Rb<sub>3</sub>Hg<sub>4</sub>F<sub>12</sub> (space group Im-3, No. 204)
functional: r2SCAN
average Bader volume per Rb atom: 25.3 Å³
average Bader volume per Hg atom: 17.4 Å³
average Bader volume per F atom: 15.5 Å³

Zr4CoCuP2 (space group Pm)
functional: r2SCAN
plasma frequency: 1.75 eV
r.m.s. Fermi speed: 1.93 ×10⁵ m/s
resistivity–mean free path product (ρλ): 33.7 ×10⁻¹⁶ Ω m²
lowest free-carrier plasma energy: 1.29 eV
ω<sub>p</sub>,max: 2.03 eV
resistivity × MFP along the best axis: 26.1 ×10⁻¹⁶ Ω m²

Zr<sub>3</sub>Cu<sub>2</sub>Zn (space group Fd-3m, No. 227)
functional: r2SCAN
average volume per atom: 17 A^3/atom

delafossite CuInO2 (space group R-3m)
functional: r2SCAN
Bader partial charge averaged over Cu sites: 0.57 e
Bader partial charge averaged over In sites: 1.96 e
Bader partial charge averaged over O sites: -1.27 e

ordered Cs<sub>1.5</sub>Rb<sub>0.5</sub>TcO<sub>4</sub> (space group C2/m, No. 12)
functional: r2SCAN
shortest Tc–O distance: 1.75 angstrom
shortest Rb–O distance: 2.78 angstrom
shortest Cs–O distance: 2.88 angstrom

FrCuCl<sub>6</sub> (space group P-1, No. 2)
functional: r2SCAN+rVV10
average volume per atom: 30 A^3/atom

NiAu<sub>2</sub>Sb<sub>6</sub> (space group P-31m, No. 162)
functional: r2SCAN+rVV10
absorptive part of the interband relative permittivity at 0.5 eV: 120
absorptive part of the interband relative permittivity at 0.75 eV: 71
absorptive part of the interband relative permittivity at 1 eV: 59
absorptive part of the interband relative permittivity at 1.25 eV: 47
absorptive part of the interband relative permittivity at 1.5 eV: 44
absorptive part of the interband relative permittivity at 2 eV: 27

La<sub>4</sub>Pd<sub>9</sub>Al<sub>24</sub> (space group P-1, No. 2)
functional: r2SCAN
partial DOS of La 5d states at E<sub>F</sub> per eV and La atom: 0.43
partial DOS of La 4f states at E<sub>F</sub> per eV and La atom: 0.044
partial DOS of Pd 4d states at E<sub>F</sub> per eV and Pd atom: 0.083
partial DOS of Al 3p states at E<sub>F</sub> per eV and Al atom: 0.17

SrYZn<sub>2</sub> (space group P4/mmm, No. 123)
functional: r2SCAN
plasma frequency: 3.91 eV
r.m.s. Fermi speed: 4.93 ×10⁵ m/s
resistivity–mean free path product (ρλ): 18.0 ×10⁻¹⁶ Ω m²
lowest free-carrier plasma energy: 3.58 eV
ω<sub>p</sub>,max: 4.50 eV
resistivity × MFP along the best axis: 14.0 ×10⁻¹⁶ Ω m²

double perovskite NaLaMgWO<sub>6</sub> (space group C2/m, No. 12)
functional: r2SCAN shifted to the HSE06 gap
RI at 589 nm (close to the ab-plane normal): 2.06
principal refractive index at 589 nm (4° from a): 2.11
RI at 589 nm (along b): 2.12

C<sub>3</sub>H<sub>7</sub>CdCl<sub>2</sub>NO<sub>2</sub> (space group Pna2<sub>1</sub>, No. 33)
functional: r2SCAN+rVV10 shifted to the HSE06 gap
refractive index along the a axis at 589 nm: 1.78
RI at 589 nm (along b): 1.72
refractive index for 589 nm light polarised parallel to the c-axis: 1.70

NiMn2(PO4)3 (space group C2)
functional: r2SCAN+U
largest spin magnetic moment in an atom-centered sphere: 3.27 Bohr magnetons
mean spin-splitting energy over the uppermost 1 eV of the occupied bands: 0.008 eV
avg. spin splitting (CBM to CBM + 1 eV): 0.020 eV
stabilization energy of the best altermagnetic state over the best competing magnetic state: 1.3 meV per magnetic atom